Computed values

PdTl (11-20) surface (P6_3/mmc) / r2SCAN meta-GGA / surface energy 0.66 J/m^2
MnPtO4 (P2/m), temperature: 300, mass of: Pt, mass: 55.0 / Boltzmann equation in the hybrid HSE06, with Pt's mass set to 55 (remark: without scattering by spins) / HSE06 Boltzmann-transport mean phonon thermal conductivity at 300 K with mass substitution on one element 42.24 W/m-K / largest principal value of the HSE06 BTE lattice thermal conductivity tensor at 300 K after mass substitution on one element 63.51 W/m-K / lattice thermal conductivity along the least conductive direction at 300 K (BTE, HSE06, atomic mass of one element changed) 28.87 W/m-K / phonon thermal conductivity anisotropy (highest/lowest direction) at 300 K from the Boltzmann equation in HSE06, with mass substitution on one element 2.20 / mean lattice thermal conductivity κl at 300 K from HSE06 Boltzmann transport, with all elements monoisotopic and one assigned a different mass 42.37 W/m-K / a-axis lattice thermal conductivity at 300 K (BTE, HSE06, atomic mass of one element modified) 30.72 W/m-K
KTa2RuTe3 (Pm) / r²SCAN, from the Fermi surface / mean intraband plasma frequency 1.59 eV
In3GeO6 (Ia-3) / r2SCAN meta-GGA / mass density 6.79 g/cc / energy above the convex hull of competing phases 148 meV per atom / cohesive energy (E_coh) 4.47 eV per atom / total density of states (TDOS) at EF 0.09 per eV per atom